Calculated properties

Nb9O (P-3m1) by r²SCAN → volume 16.9 Å³ per atom
α-Cs<sub>2</sub>MoO<sub>4</sub>(001) slab (No. 62) by r²SCAN → ionization potential 5.70 eV
Li2TaAl (P4mm) by r²SCAN → largest atomic moment 0.19 μB, magnetisation 0.00 T, size of the spin polarisation at Fermi level 0.00 %, lead of parallel spins over the best other order -13.1 meV per magnetic atom
Mg4Se3S (I-42m) by r2SCAN+rVV10 → shear modulus 18 GPa, Young's modulus 48 GPa
orthorhombic ordered ZnSn<sub>0.5</sub>Ge<sub>0.5</sub>N<sub>2</sub> (No. 33) by r2SCAN+rVV10 → theoretical band gap 1.09 eV
tetragonal ordered Mg<sub>0.25</sub>Cd<sub>0.5</sub>Zn<sub>0.25</sub>Te (No. 115) by r²SCAN → bulk modulus 42 GPa
rhombohedral Pt<sub>4</sub>CdGa<sub>4</sub>Si<sub>3</sub> (No. 160) by r²SCAN → energy of formation -0.53 eV per atom
Hf2BN (R3m) by r²SCAN → volume 12.4 Å³ per atom
orthorhombic Ti<sub>3</sub>W<sub>2</sub>C<sub>4</sub>N (No. 51) by r²SCAN → bulk modulus 325 GPa
orthorhombic Ga<sub>2</sub>Al<sub>2</sub>GeSb<sub>2</sub>Te (No. 18) by r2SCAN+rVV10 → energy of formation -0.22 eV per atom
SiSe2 (P21/c) by HSE06+D3 → theoretical least direct gap 3.08 eV, theoretical band gap with spin-orbit coupling 2.96 eV, density 4.12 g/cm³, energy above competing phases -498 meV/atom [experiment: SiSe2 (phase not stated): band gap = 2.4 eV, density = 3.665 g/cm³]
orthorhombic HfTa<sub>3</sub>PbB<sub>4</sub> (No. 44) by r²SCAN → energy of formation -0.58 eV per atom
tetragonal TlCu<sub>2</sub>Se<sub>2</sub>(001) slab (No. 139) by RPBE (remark: relaxed again to a volume 9% larger than its try's) → adsorption energy of O by RPBE 2.15 eV, adsorption energy of OOH by RPBE 4.45 eV, adsorption energy of O less that of OOH by RPBE -2.30 eV
hexagonal BP (No. 186) by HSE → theoretical band gap 2.08 eV [experiment: BP (zinc blende, F-43m): band gap = 2.0 eV]
Fe5(BO3)4 (P-1) by r2SCAN+U → energy of formation -2.07 eV per atom
AgCdAlTe3 (Cm), interstitial H by r2SCAN+rVV10, against HSE06's band edges → defect's donor level, below the conduction-band bottom 0.91 eV, defect's acceptor level, above the valence-band top 0.41 eV, defect's deepest level, from the nearer band edge 0.41 eV, formation energy of interstitial H⁺ at the valence-band top 1.20 eV
tetragonal Cu<sub>6</sub>NbO<sub>8</sub> (No. 97) by r²SCAN → volume 12.7 Å³ per atom
tetragonal ordered Mg<sub>0.25</sub>Cd<sub>0.25</sub>Zn<sub>0.5</sub>Te (No. 121), Sb<sub>Te</sub> by r2SCAN, against HSE06's band edges → dopant acceptor level above the valence-band top 0.76 eV, defect's deepest level, from the nearer band edge 0.76 eV
monoclinic Cu<sub>3</sub>ZnTi<sub>24</sub>Se<sub>48</sub>I(001) slab (No. 6) by r2SCAN+rVV10 → surface energy 0.05 J/m²
tetragonal Al<sub>2</sub>CO (No. 122) by r²SCAN → bulk modulus 167 GPa
Fe2VAl (Fm-3m), (331) surface, no spin by r²SCAN → surface energy 3.64 J/m²
orthorhombic PaSnGe(021) slab (No. 63) by r²SCAN → adsorption energy of whole H2 in r2SCAN -0.23 eV
cubic Sr<sub>4</sub>Ir<sub>6</sub>O<sub>19</sub> (No. 197) by r²SCAN → volume 13.8 Å³ per atom
ZnNi(CN)4 (P42/mcm) by HSE → theoretical band gap 5.27 eV